Computed values

* Sn5C3 (P-43m): GGA-PBEsol N(E) within ~0.4 eV of EF 0.268 states/eV per atom
* rhombohedral In2CN (#166), neutral vacant nitrogen site (Va_N), 28-atom simulation cell: r²SCAN N(E) within ~0.4 eV of EF 0.320 states/eV per atom